Computed values

cubic RbBr in No. 225, same cell size and shape as RbI by GW (G0W0@PBE) -> calculated band gap 6.57 eV; vs experiment: unstrained RbBr (rocksalt, Fm-3m): band gap = 7.4 eV
GaAlN2 in P3m1 by HSE06@PBE -> calculated band gap 4.21 eV
rhombohedral CdGePAs in No. 160 by optB88-vdW -> calculated band gap 0.00 eV
trigonal MgBe₂Zn₃Se₆ in No. 157 by HSE06 hybrid DFT -> calculated band gap 3.44 eV